First-principles data

Calculations on HgZnSeTe in R3m with MACE-MPA-0 (machine-learned potential) yield a lowest optical phonon at the zone centre (negative if imaginary) of -43.93 cm⁻¹.
With r²SCAN, we obtain for SnBi in I-4m2 (ε_biax = +1.2% in the (100) plane) a lowest optical phonon at the zone centre (negative if imaginary) of 42.59 cm⁻¹.